Li2Ni4In2C in P4/mmm / r2SCAN / enthalpy of formation: -0.11 eV atom⁻¹
ScMnNi4 in Cmmm / r2SCAN / enthalpy of formation: -0.30 eV atom⁻¹